DFT results

Crystal & Space group & Case & Method & Remark & Result & measured \\
\hline
Al2 P1 Sb1 & R3m, rhombohedral & (11$\bar{2}$0) surface, 4.1-Å-thick slab & LDA & doubtful: it includes the strain energy of another functional's geometry & surface energy 0.63 J/m^2 & - \\
Al1 In1 N1 Sb1 & P3m1, trigonal & (11$\bar{2}$0) surface, 7.7-Å-thick slab & r2SCAN & - & IP 4.81 eV & - \\
Ge5 Si3 Sn2 & Imm2, orthorhombic & phosphorus replacing germanium (PGe) (next to 4 Si), with 4% phosphorus & PBE & - & unit-cell edge length a 4.119 Å; cell parameter along the b axis 20.75 Å; c 5.841 Å; average nearest-neighbor distance at the 4-coordinate dopant site 2.418 Å; relative change in mean atomic volume 0.242 % & - \\
B1 CdO & - & (001) surface, 11.9-Å-thick slab & PBE+D3(BJ) & - & workfunction 5.04 eV & - \\
Al1 Ga3 In1 P5 & R3m, rhombohedral & (11$\bar{2}$0) surface, 7.8-Å-thick slab & PET-OMat-S (machine-learned potential) & - & surface energy 0.68 J/m^2 & - \\
TlBiS2 & R-3m & - & PBE0 & - & calculated E$_{g}$ 1.65 eV & band gap 0.4 eV \\
W4S3Se5 & P3m1 & - & r2SCAN+D3(BJ) & - & calculated largest eigenvalue gap in the neighborhood of the Fermi level 0.798 eV; calculated HOMO-LUMO gap 0.798 eV & - \\
moissanite-6H (SiC) & - & phosphorus replacing silicon (PSi) (site 1 of 3), 1-in-24 replacement & HSE06+D3(BJ) & - & calculated largest eigenvalue gap in the neighborhood of the Fermi level 2.491 eV; calculated HOMO-LUMO gap 0.000 eV & undoped SiC (6H, P63mc): band gap 2.86 eV (298 K, indirect) \\
S1 Se1 Zn2 & R3m, rhombohedral & neutral vacancy on the selenium sublattice (VSe), 28 atoms per supercell & r2SCAN & - & mean outward relaxation of the nearest neighbours around the defect -0.301 Å; greatest distance moved by any host atom 0.603 Å & - \\
Al2 Ga1 P3 & I$\bar{4}$m2, tetragonal & - & PET-MAD-S 1.6+D3(BJ) (machine-learned potential) & - & V/N 20.1 Å³ per atom & - \\
Cr1 O3 V1 & R32, rhombohedral & magnesium replacing chromium (Mg$_\text{Cr}$), 1-in-8 replacement & PBE & doubtful: the moment doesn't fit the electron count, so bands are partly filled on this k-mesh & calculated HOMO-LUMO gap 0.000 eV & - \\
Br3 Ti1 & - & tellurium replacing bromine (TeBr) in a sheet, with 4.17% tellurium & PBE & - & net magnetic moment of the simulation cell (spin only) 7 Bohr magnetons; highest spin moment of any atom 0.767 Bohr magnetons & - \\
rhombohedral BiAlO$_{3}$ & - & - & PBE+D3 & - & calculated largest eigenvalue gap in the neighborhood of the Fermi level 2.893 eV; calculated HOMO-LUMO gap 2.893 eV & - \\
Sr2N & R-3m & (11-20) surface, 5.7 Å film & PET-MAD-S 1.6 (machine-learned potential) & - & surface energy 0.68 J/m^2 & - \\
O8 Ta3 Ti1 & P2/m, monoclinic & - & PBE & - & V/N 11.7 Å³ per atom & - \\
ZrSe2 & P21/c & - & GFN1-xTB (tight binding) & - & calculated largest eigenvalue gap in the neighborhood of the Fermi level 0.566 eV; calculated HOMO-LUMO gap 0.566 eV & ZrSe2 (P-3m1): band gap 1.2 eV \\